crystal; symmetry; system; theory; result
Mg₂AgB₃; P-3m1, No. 164; spin-orbit: if heavy; DFT (r2SCAN); "logarithmic average phonon frequency ω_log in r2SCAN, including any spin-orbit correction 50.5 meV; r2SCAN London penetration depth λL in the clean limit, including any SOC correction 48 nm; coherence length ξ of the defect-free superconductor from r2SCAN, with any correction for spin-orbit interaction 216 nm; relative spread of the superconducting gap over the Fermi surface (r2SCAN, with any SOC correction) 257 %; r2SCAN λ⟨ω²⟩ with spin-orbit correction where applied 2018 meV²"
NbAl5; P-62c; spin-orbit: if heavy; DFT (r2SCAN); "logarithmic average phonon frequency ω_log in r2SCAN, including any spin-orbit correction 22.1 meV; r2SCAN London penetration depth λL in the clean limit, including any SOC correction 78 nm; coherence length ξ of the defect-free superconductor from r2SCAN, with any correction for spin-orbit interaction 15 nm; relative spread of the superconducting gap over the Fermi surface (r2SCAN, with any SOC correction) 23 %; r2SCAN λ⟨ω²⟩ with spin-orbit correction where applied 686 meV²; clean-limit depairing current density 113 MA/cm²"
Pd₃S₂; R32, No. 155; spin-orbit: if heavy; DFT (r2SCAN); "logarithmic average phonon frequency ω_log in r2SCAN, including any spin-orbit correction 17.1 meV; r2SCAN λ⟨ω²⟩ with spin-orbit correction where applied 151 meV²"
ZrNb₁₃N; P4/mmm, No. 123; spin-orbit: if heavy; DFT (r2SCAN); "logarithmic average phonon frequency ω_log in r2SCAN, including any spin-orbit correction 12.7 meV; r2SCAN London penetration depth λL in the clean limit, including any SOC correction 50 nm; coherence length ξ of the defect-free superconductor from r2SCAN, with any correction for spin-orbit interaction 13 nm; relative spread of the superconducting gap over the Fermi surface (r2SCAN, with any SOC correction) 28 %; r2SCAN λ⟨ω²⟩ with spin-orbit correction where applied 397 meV²; μ₀H_c(0 K) 354 mT"
CaNb₅In₄; P4/mmm, No. 123; spin-orbit: if heavy; DFT (r2SCAN); "logarithmic average phonon frequency ω_log in r2SCAN, including any spin-orbit correction 11.8 meV; r2SCAN London penetration depth λL in the clean limit, including any SOC correction 78 nm; coherence length ξ of the defect-free superconductor from r2SCAN, with any correction for spin-orbit interaction 76 nm; relative spread of the superconducting gap over the Fermi surface (r2SCAN, with any SOC correction) 38 %; r2SCAN λ⟨ω²⟩ with spin-orbit correction where applied 185 meV²; μ₀H_c(0 K) 43 mT"
ScTi4N4; I4/m; spin-orbit: if heavy; DFT (r2SCAN); "logarithmic average phonon frequency ω_log in r2SCAN, including any spin-orbit correction 41.3 meV; r2SCAN London penetration depth λL in the clean limit, including any SOC correction 62 nm; coherence length ξ of the defect-free superconductor from r2SCAN, with any correction for spin-orbit interaction 969 nm; relative spread of the superconducting gap over the Fermi surface (r2SCAN, with any SOC correction) 120 %; r2SCAN λ⟨ω²⟩ with spin-orbit correction where applied 883 meV²"
Ti₇N₈; Fm-3m, No. 225; spin-orbit: if heavy; DFT (r2SCAN); "logarithmic average phonon frequency ω_log in r2SCAN, including any spin-orbit correction 39.2 meV; r2SCAN London penetration depth λL in the clean limit, including any SOC correction 46 nm; coherence length ξ of the defect-free superconductor from r2SCAN, with any correction for spin-orbit interaction 151 nm; relative spread of the superconducting gap over the Fermi surface (r2SCAN, with any SOC correction) 75 %; r2SCAN λ⟨ω²⟩ with spin-orbit correction where applied 1164 meV²"
LaRhAs; I4₁md, No. 109; spin-orbit: if heavy; DFT (r2SCAN); "logarithmic average phonon frequency ω_log in r2SCAN, including any spin-orbit correction 11.1 meV; r2SCAN London penetration depth λL in the clean limit, including any SOC correction 82 nm; coherence length ξ of the defect-free superconductor from r2SCAN, with any correction for spin-orbit interaction 179 nm; relative spread of the superconducting gap over the Fermi surface (r2SCAN, with any SOC correction) 26 %; r2SCAN λ⟨ω²⟩ with spin-orbit correction where applied 111 meV²"
Nb₄Mo₂C₅; C2/m, No. 12; spin-orbit: if heavy; DFT (r2SCAN); "logarithmic average phonon frequency ω_log in r2SCAN, including any spin-orbit correction 23.8 meV; r2SCAN London penetration depth λL in the clean limit, including any SOC correction 72 nm; coherence length ξ of the defect-free superconductor from r2SCAN, with any correction for spin-orbit interaction 22 nm; relative spread of the superconducting gap over the Fermi surface (r2SCAN, with any SOC correction) 34 %; r2SCAN λ⟨ω²⟩ with spin-orbit correction where applied 1197 meV²"
Ba3Pd2S; Cmmm; spin-orbit: if heavy; DFT (r2SCAN); "logarithmic average phonon frequency ω_log in r2SCAN, including any spin-orbit correction 6.4 meV; product λ⟨ω²⟩ of EPC constant and mean square phonon frequency 12 meV²"
rock-salt scandium monosulphide; Fm-3m, No. 225; spin-orbit: if heavy; DFT (r2SCAN); "logarithmic average phonon frequency ω_log in r2SCAN, including any spin-orbit correction 16.0 meV; r2SCAN London penetration depth λL in the clean limit, including any SOC correction 40 nm; coherence length ξ of the defect-free superconductor from r2SCAN, with any correction for spin-orbit interaction 62 nm; relative spread of the superconducting gap over the Fermi surface (r2SCAN, with any SOC correction) 54 %; r2SCAN λ⟨ω²⟩ with spin-orbit correction where applied 327 meV²; clean-limit depairing current density 99 MA/cm²"
Ti₂V₇Ag₃Cd₄; P4/mmm, No. 123; spin-orbit: if heavy; DFT (r2SCAN); "logarithmic average phonon frequency ω_log in r2SCAN, including any spin-orbit correction 14.8 meV; r2SCAN London penetration depth λL in the clean limit, including any SOC correction 74 nm; coherence length ξ of the defect-free superconductor from r2SCAN, with any correction for spin-orbit interaction 6 nm; relative spread of the superconducting gap over the Fermi surface (r2SCAN, with any SOC correction) 60 %; r2SCAN λ⟨ω²⟩ with spin-orbit correction where applied 637 meV²"
Ca₂Tc₆Zn₇; P31m, No. 157; spin-orbit: if heavy; DFT (r2SCAN); "logarithmic average phonon frequency ω_log in r2SCAN, including any spin-orbit correction 16.1 meV; r2SCAN London penetration depth λL in the clean limit, including any SOC correction 66 nm; coherence length ξ of the defect-free superconductor from r2SCAN, with any correction for spin-orbit interaction 1107 nm; r2SCAN λ⟨ω²⟩ with spin-orbit correction where applied 154 meV²"
Ti₂Mo₂CN₃; P6₃/mmc, No. 194; spin-orbit: if heavy; DFT (r2SCAN); "logarithmic average phonon frequency ω_log in r2SCAN, including any spin-orbit correction 35.7 meV; r2SCAN London penetration depth λL in the clean limit, including any SOC correction 63 nm; coherence length ξ of the defect-free superconductor from r2SCAN, with any correction for spin-orbit interaction 290 nm; relative spread of the superconducting gap over the Fermi surface (r2SCAN, with any SOC correction) 151 %; r2SCAN λ⟨ω²⟩ with spin-orbit correction where applied 846 meV²"
scandium monogermanide; Pnma, No. 62; spin-orbit: if heavy; DFT (r2SCAN); "logarithmic average phonon frequency ω_log in r2SCAN, including any spin-orbit correction 21.2 meV; r2SCAN λ⟨ω²⟩ with spin-orbit correction where applied 134 meV²"
Ti₃Co₃BeB₂; P-62m, No. 189; spin-orbit: if heavy; DFT (r2SCAN); "logarithmic average phonon frequency ω_log in r2SCAN, including any spin-orbit correction 23.3 meV; r2SCAN λ⟨ω²⟩ with spin-orbit correction where applied 319 meV²"
TiMoB₄; P6/mmm, No. 191; spin-orbit: if heavy; DFT (r2SCAN); "logarithmic average phonon frequency ω_log in r2SCAN, including any spin-orbit correction 29.1 meV; r2SCAN London penetration depth λL in the clean limit, including any SOC correction 40 nm; coherence length ξ of the defect-free superconductor from r2SCAN, with any correction for spin-orbit interaction 52 nm; relative spread of the superconducting gap over the Fermi surface (r2SCAN, with any SOC correction) 59 %; r2SCAN λ⟨ω²⟩ with spin-orbit correction where applied 1484 meV²"
ZrNbCN; P4/mmm, No. 123; spin-orbit: if heavy; DFT (r2SCAN); "logarithmic average phonon frequency ω_log in r2SCAN, including any spin-orbit correction 23.2 meV; defect-free London length λL 42 nm; coherence length ξ of the defect-free superconductor from r2SCAN, with any correction for spin-orbit interaction 42 nm; relative spread of the superconducting gap over the Fermi surface (r2SCAN, with any SOC correction) 75 %; r2SCAN λ⟨ω²⟩ with spin-orbit correction where applied 1144 meV²"
Ga₃Al₄; R-3m, No. 166; spin-orbit: if heavy; DFT (r2SCAN); "logarithmic average phonon frequency ω_log in r2SCAN, including any spin-orbit correction 15.3 meV; r2SCAN London penetration depth λL in the clean limit, including any SOC correction 26 nm; coherence length ξ of the defect-free superconductor from r2SCAN, with any correction for spin-orbit interaction 311 nm; relative spread of the superconducting gap over the Fermi surface (r2SCAN, with any SOC correction) 41 %; r2SCAN λ⟨ω²⟩ with spin-orbit correction where applied 285 meV²"
In₄O; P-3m1, No. 164; spin-orbit: if heavy; DFT (r2SCAN); "logarithmic average phonon frequency ω_log in r2SCAN, including any spin-orbit correction 6.1 meV; r2SCAN London penetration depth λL in the clean limit, including any SOC correction 41 nm; coherence length ξ of the defect-free superconductor from r2SCAN, with any correction for spin-orbit interaction 199 nm; relative spread of the superconducting gap over the Fermi surface (r2SCAN, with any SOC correction) 27 %; r2SCAN λ⟨ω²⟩ with spin-orbit correction where applied 83 meV²"
Nb₂BC; Cmcm, No. 63; spin-orbit: if heavy; DFT (r2SCAN); "logarithmic average phonon frequency ω_log in r2SCAN, including any spin-orbit correction 27.3 meV; r2SCAN London penetration depth λL in the clean limit, including any SOC correction 52 nm; coherence length ξ of the defect-free superconductor from r2SCAN, with any correction for spin-orbit interaction 111 nm; relative spread of the superconducting gap over the Fermi surface (r2SCAN, with any SOC correction) 153 %; r2SCAN λ⟨ω²⟩ with spin-orbit correction where applied 934 meV²"
Pd₂BeSi; P2₁, No. 4; spin-orbit: if heavy; DFT (r2SCAN); "logarithmic average phonon frequency ω_log in r2SCAN, including any spin-orbit correction 22.6 meV; r2SCAN λ⟨ω²⟩ with spin-orbit correction where applied 236 meV²"
MoTc₆C; R-3, No. 148; spin-orbit: if heavy; DFT (r2SCAN); "logarithmic average phonon frequency ω_log in r2SCAN, including any spin-orbit correction 16.5 meV; r2SCAN London penetration depth λL in the clean limit, including any SOC correction 68 nm; coherence length ξ of the defect-free superconductor from r2SCAN, with any correction for spin-orbit interaction 6 nm; relative spread of the superconducting gap over the Fermi surface (r2SCAN, with any SOC correction) 14 %; r2SCAN λ⟨ω²⟩ with spin-orbit correction where applied 698 meV²"
Sc₄Tc₃Ni; Im-3m, No. 229; spin-orbit: if heavy; DFT (r2SCAN); "logarithmic average phonon frequency ω_log in r2SCAN, including any spin-orbit correction 10.6 meV; r2SCAN London penetration depth λL in the clean limit, including any SOC correction 49 nm; coherence length ξ of the defect-free superconductor from r2SCAN, with any correction for spin-orbit interaction 16 nm; relative spread of the superconducting gap over the Fermi surface (r2SCAN, with any SOC correction) 79 %; r2SCAN λ⟨ω²⟩ with spin-orbit correction where applied 250 meV²; clean-limit depairing current density 258 MA/cm²"